## LaBiSc₂O₆ (P3̄m1)
MACE-MPA-0 (machine-learned potential) results
bulk modulus B: 132 GPa

## Cs₂Ge₂Br₃I₃ (Cm), -2.4% (001) biaxial strain
DFT-PBEsol results
remark: doubtful: the gap is so narrow that the bands may be inverted
orientationally averaged effective hole mass (harmonic average): 0.081 m0

## KBiZr₂O₆ (P4/mmm)
DFT-PBEsol results
average volume per atom: 14 Å³ per atom

## TaNb₅N₆ (P6̄m2)
DFT-PBE results
lattice constant a: 2.981 angstrom
c: 16.72 angstrom
density: 9.416 g/cc
average distance from each atom to its closest neighbor: 2.212 angstrom
distance from tantalum to the closest atom in its first coordination shell: 2.212 angstrom
maximum first-shell Ta–neighbour separation r_max: 2.212 angstrom

## ZrNbCl₆ (Fm3̄m)
DFT-PBEsol results
ΔHf: -1.4 eV/atom

## YSc3In2N6 (Pmm2)
PET-MAD-S 1.6+D3(BJ) (machine-learned potential) results
Hill-averaged shear modulus GH: 121.9 GPa
modulus of elasticity (Hill average): 301.3 GPa

## cubic Si₃N₄, (001) in-plane biaxial strain of +1%, no out-of-plane cell relaxation
DFT-PBEsol results
average distance from each atom to its closest neighbor: 1.816 angstrom
distance from silicon to the closest atom in its first coordination shell: 1.789 angstrom
maximum first-shell Si–neighbour separation r_max: 1.895 angstrom

## TiWS3Se (P3m1)
DFT (LDA) results
DOS near EF (about ±0.2 eV): 0.264 states/eV per atom

## GeSb₂Te₄, two-dimensional crystal, uniaxially strained in-plane by -1%, normal to a shortest lattice vector
DFT (r2SCAN) results
strain energy Es: 0.727 meV/atom
uniaxial membrane stress (negative in compression): -0.950 N/m

## KCu₄Se₃ (P4/mmm), ε_[100] = -1.2%, uniaxial
optB86b-vdW results
DOS near EF (about ±0.2 eV): 0.409 states/eV per atom

## Mg₂Al₅ (I4/mmm), ε_[110] = +1.2%, uniaxial
PET-OMAD-S (machine-learned potential) results
strain energy Es: 0.476 meV/atom
uniaxial stress (+ tensile, − compressive): 0.707 GPa

## Ag₂HgSn (F4̄3m)
DFT-PBE results
DOS near EF (about ±0.2 eV): 0.405 states/eV per atom
average vF: 9.961 10⁵ m/s

## InNi₃F₇ (Imma)
PBE+U results
highest spin moment of any atom: 1.850 μB

## Cu2ZnSnS3Se (P1), +1.2% uniaxial strain along [010]
PET-MAD-S 1.6 (machine-learned potential) results
strain energy Es: 0.391 meV/atom
uniaxial stress (+ tensile, − compressive): 0.533 GPa

## Pb3HfNb2O9 (Cmmm)
DFT (r2SCAN) results
density: 9.216 g/cc
average distance from each atom to its closest neighbor: 2.194 angstrom
lattice constant a: 5.786 angstrom
unit-cell parameter b: 17.26 angstrom
c: 4.077 angstrom
average distance from the Nb site to its 6 nearest neighbors: 2.030 angstrom

## Ni5Al3 (Cmmm), -2% biaxial strain in the (001) plane
DFT (LDA) results
average volume per atom: 11 Å³ per atom

## ordered Zr₀.₅Ti₀.₅Si₂ (Amm2), at 8 GPa
DFT-PBEsol results
average volume per atom: 14 Å³ per atom

## GeSi₂N₄ (Imma)
SevenNet-0 (machine-learned potential) results
remark: without LO-TO splitting
top zone-centre optical mode: 896 cm^-1

## MgSnGe2O4 (I4mm), at 0.5 GPa
DFT (r2SCAN) results
calculated minimum direct energy gap: 1.686 eV

## PbBi₂Se₄, two-dimensional crystal, uniaxially strained in-plane by +2%, normal to a shortest lattice vector
DFT (r2SCAN) results
ionization potential: 6.2 eV

## t-Se, ε_[112̄0] = +1%, uniaxial
DFT (LDA) results
remark: doubtful: it relaxed to a cell whose proportions differ from the given one's by over 8%
strain energy Es: 0.120 meV/atom
uniaxial stress (+ tensile, − compressive): 0.338 GPa

## monoclinic Na₂CO₃, (001) in-plane biaxial strain of +2.4%, no out-of-plane cell relaxation
rSCAN results
calculated bandgap: 4.3 eV

## TaSe₂ (C2/m)
DFT (r2SCAN) results
DOS near EF (about ±0.4 eV): 0.371 states/eV per atom

## Mn₂FeNi₃ (Pmmm), under uniaxial strain of -3% in the [100] direction, other dimensions fixed
DFT-PBE results
magnetic moment: 1.0 μB per atom